DFT results

Zr3Si3N8 [R3, rhombohedral] by SevenNet-l3i5 (machine-learned potential) -> shear modulus (Hill average) 71.69 GPa, Young's modulus (Hill average) 186.2 GPa, elastic constant C11 248.4 GPa, elastic constant C12 103.2 GPa, elastic constant C13 87.79 GPa, elastic constant C33 339.4 GPa
cadmium carbonate (CdCO3) [R-3c, rhombohedral], in the MgCO3 lattice by HSE06@PBE -> calculated band gap 5.60 eV
RhCo [Pm-3m] by PW91 -> density of states within about 0.2 eV of the Fermi level 1.616 states/eV per atom, mean Fermi velocity 2.859 10⁵ m/s, spin polarisation near the Fermi level -67.19 %, largest spin moment on one atom 2.059 μB, energy relative to the P-3m1 structure 112.5 meV/atom
copper(II) selenide (CuSe) [P4/nmm, tetragonal], +1.6% [110] uniaxial strain, lateral dimensions fixed by LDA -> density of states within about 0.2 eV of the Fermi level 0.687 states/eV per atom, mean Fermi velocity 4.657 10⁵ m/s
cubic lead hafnate [Pm-3m, cubic] by optB88-vdW -> shear modulus (Hill average) 91.67 GPa, Young's modulus (Hill average) 233.9 GPa, elastic constant C11 341.9 GPa, elastic constant C12 90.19 GPa, elastic constant C44 73.98 GPa
ScInAl2N4 (scandium indium aluminum nitride) [P3m1, trigonal] by r²SCAN -> calculated smallest direct gap 1.957 eV
Ti4W3IrSi8 (titanium tungsten iridium silicide) [Pm, monoclinic], +3% [010] uniaxial strain, lateral dimensions fixed by PBEsol -> density of states within about 0.4 eV of the Fermi level 0.621 states/eV per atom, energy relative to the unstrained cell 9.902 meV/atom, uniaxial stress, positive in tension 7.594 GPa
pyrite-type magnesium ditelluride by PET-OMat-S+D3(BJ) (machine-learned potential) -> lowest optical phonon at the zone centre (negative if imaginary) 58.59 cm⁻¹
InGaAlN3 (indium gallium aluminum nitride) [Cm, monoclinic] by PBE (remark: doubtful) -> hole mass (harmonic mean over directions) 0.411 m_e
GeSi2C2Sn [P3m1, trigonal], ε_[11-20] = -0.8%, uniaxial by SevenNet-0 (machine-learned potential) -> volume 15.5 Å³/atom
PtAuZn2Ge2 (platinum gold zinc germanide) [R3m, rhombohedral] by PET-OMat-S (machine-learned potential) (remark: without LO-TO splitting) -> highest zone-center phonon frequency 166 cm-1
MnFe2Pt2Pd7 intermetallic [Pmm2, orthorhombic] by PET-OMat-S (machine-learned potential) -> lowest optical phonon at the zone centre (negative if imaginary) 68.75 cm⁻¹